Computed values

Formula & Symmetry & Case & Functional & Remark & Result \\
\hline
Nb₃AsP₂ & P6̄m2 & - & DFT-PBEsol & doubtful & electrical resistivity at 300 K 23 μΩ-cm \\
Mo₂P₃ & P6̄m2 & +0.75% biaxial strain in the (0001) plane & WC & - & N(E) within ~0.2 eV of E_F 0.217 states/eV per atom \\